Simulation summary

* W segregated at the Σ5 (210)[001] symmetric tilt grain boundary in fcc Cu, solute on the Cu site 1.1 Å away from the interface plane, boundary area of 0.86 nm² per solute atom: DFT (r2SCAN) (remark: this method missed its lab check) impurity segregation energy with respect to the substitutional position in bulk Cu (negative = attractive) 0.21 eV